Simulation summary

* Zr2ScB6 [P6/mmm]: r2SCAN meta-GGA mean interband ε″ (800–2500 nm) 8.3
* PdCoSb4 [P2/m]: r2SCAN meta-GGA mean interband ε″ (800–2500 nm) 23
* PtPd3Mg2 [Cmmm]: r2SCAN meta-GGA mean interband ε″ (800–2500 nm) 34
* Fe2TmB2 [I4/mmm]: r2SCAN meta-GGA mean interband ε″ (800–2500 nm) 29
* Ta3W [R-3m]: r2SCAN meta-GGA mean interband ε″ (800–2500 nm) 12
* Ir6CaGe3Si [P-6m2]: r2SCAN meta-GGA mean interband ε″ (800–2500 nm) 29
* MgVB3 [Cmcm]: r2SCAN meta-GGA mean interband ε″ (800–2500 nm) 23
* La2GeN [Cmcm]: r2SCAN meta-GGA mean interband ε″ (800–2500 nm) 18
* Cu3PtSr2 [Pmm2]: r2SCAN meta-GGA mean interband ε″ (800–2500 nm) 15
* In4RuSr [Pmma]: r2SCAN meta-GGA mean interband ε″ (800–2500 nm) 22
* TaTeS [P21/m]: r²SCAN+rVV10 mean interband ε″ (800–2500 nm) 19
* VTlF2 [R-3m]: r²SCAN+U+rVV10 mean interband ε″ (800–2500 nm) 2.9
* Au2Pd9Nb [P4/mmm]: r2SCAN meta-GGA mean interband ε″ (800–2500 nm) 59
* Pt3TcLa2Si4 [P-4m2]: r2SCAN meta-GGA mean interband ε″ (800–2500 nm) 30
* AlMgLa [P63mc]: r2SCAN meta-GGA mean interband ε″ (800–2500 nm) 37
* Zn2Ir3Hf [Cmmm]: r2SCAN meta-GGA mean interband ε″ (800–2500 nm) 24
* YPtAl4Ge2 [R-3m]: r2SCAN meta-GGA mean interband ε″ (800–2500 nm) 15
* SnAlZr2 [P21/m]: r2SCAN meta-GGA mean interband ε″ (800–2500 nm) 23
* In2Au5Cu5 [C2/m]: r2SCAN meta-GGA mean interband ε″ (800–2500 nm) 35
* CuAuSn2Se4 [Fmm2]: r²SCAN+rVV10 mean interband ε″ (800–2500 nm) 18
* Ir8Ca4As7 [P21/m]: r2SCAN meta-GGA mean interband ε″ (800–2500 nm) 24
* Pd3Pb2Te2 [Pmmn]: r2SCAN meta-GGA mean interband ε″ (800–2500 nm) 26
* CuY2B2 [Cmmm]: r2SCAN meta-GGA mean interband ε″ (800–2500 nm) 17
* Sn2Pd8As [P4/mmm]: r2SCAN meta-GGA mean interband ε″ (800–2500 nm) 46
* UNH [R-3m]: r2SCAN meta-GGA mean interband ε″ (800–2500 nm) 16
* NbCuSn [Pnma]: r2SCAN meta-GGA mean interband ε″ (800–2500 nm) 36
* Zn2Rh3Ti2 [C2/m]: r2SCAN meta-GGA mean interband ε″ (800–2500 nm) 29
* Ge5Se6 [C2/m]: r2SCAN meta-GGA mean interband ε″ (800–2500 nm) 16
* InZn2Pd8 [C2/m]: r2SCAN meta-GGA mean interband ε″ (800–2500 nm) 41
* tetragonal Ni2BaP4: r2SCAN meta-GGA mean interband ε″ (800–2500 nm) 12
* La6SbSe3S2 [C2/m]: r²SCAN+rVV10 mean interband ε″ (800–2500 nm) 9.9
* RhMn2Ti3 [P4/mmm]: r2SCAN meta-GGA mean interband ε″ (800–2500 nm) 39